Calculated properties

formula; symmetry; method; formation energy [eV/atom]; experiment
Pt3Te2; R32; DFT (r2SCAN); -0.26; -
MgZnSeS; P3m1; DFT (r2SCAN); -1.18; -
BaBr2F8; I-4; DFT (r2SCAN); -1.86; -
La2TeF4; R-3m; DFT (r2SCAN); -3.90; -
K2CuF4; Cmce; DFT (r2SCAN); -2.56; -
Cu3NbTe2S2; Cmm2; DFT (r2SCAN); -0.54; -
monoclinic Li6PS5I; -; DFT (r2SCAN); -1.23; -
MnBO3; C2/c; r2SCAN+U; -2.35; -
Mn(SO2)2(AsF6)2; Fdd2; r2SCAN+U; -2.08; -
Ruddlesden-Popper Sr3Fe2O7; -; r2SCAN+U; -2.40; -
BaSrZn2O2Se2; P3m1; DFT (r2SCAN); -1.99; -
Sr(OH)2; Pnma; DFT (r2SCAN); -1.97; formation enthalpy = -968.9 kJ/mol (298 K)
AgIn(SO4)2; C2/m; DFT (r2SCAN); -1.42; -
Ba3FeSbO7; I4mm; r2SCAN+U; -2.50; -
CoAsS; Pca21; DFT (r2SCAN); -0.47; -
Mg2BN2Br; C2/c; DFT (r2SCAN); -1.27; -
Zn3TeS2; Cc; DFT (r2SCAN); -0.80; -
SrVO3; P4/mbm; r2SCAN+U; -2.95; -
trirutile-type Li2TiF6; -; DFT (r2SCAN); -3.51; -
Tb3ONSe2; C2/m; DFT (r2SCAN); -2.59; -
wadeite (K2ZrSi3O9); -; DFT (r2SCAN); -3.06; formation enthalpy = -4569.9 kJ/mol, or -3.1576 eV/atom (wadeite, 298 K, drop-solution calorimetry)
ZnBeSe2; Pmn21; DFT (r2SCAN); -0.88; -
Pt2Sn3; P63/mmc; DFT (r2SCAN); -0.51; -
Ag2GaAlO4; P-3m1; DFT (r2SCAN); -1.79; -